Computed values

## Ti₂Rh₃Cu (P3̄m1)
SOGGA results
remark: doubtful: it includes the strain energy of another functional's geometry
energy of formation: -0.65 eV/atom

## Ta₂WAl(110) surface (P4/mmm), 9.4 Å film
r²SCAN+SOC results
surface energy: 2.40 J/m2

## Ba₃SiO₅ (I4/mcm), substitutional ruthenium on the silicon site, 1 in 4
r²SCAN+D3(BJ)-ATM results
net spin moment of the cell: 2 μB

## Cs₂AlH₃F₂ (Amm2)
r2SCAN results
energy of formation: -1.59 eV/atom